First-principles data

Task: estimate the transition-state theory on optB88-vdW//r²SCAN+rVV10 result for the reaction GaMe3 → GaMe2* + Me* (GaMe3 = trimethylgallium) at a full inhibitor layer of butanethiol (bound by BuSH → C4H9S* + ½ H2; 5.9 per nm²), less one molecule per cell, on bare Mo(110) (1.54 nm² cell, gas at 10 Pa) (remark: not checked against measurements; from a constrained structure, not a true saddle; the top may be a constrained point on the way into the layer; with estimated vibrations).
Answer: Arrhenius activation energy of the reaction from the adsorbed state (250 °C) 0.80 eV, log10 of the rate constant of the reaction from the adsorbed state in s⁻¹ (250 °C) 4.3, log10 of the reverse rate constant in s⁻¹ (250 °C) 4.4 and log10 of the forward rate per site in s⁻¹, ignoring the reverse reaction (250 °C) -3.2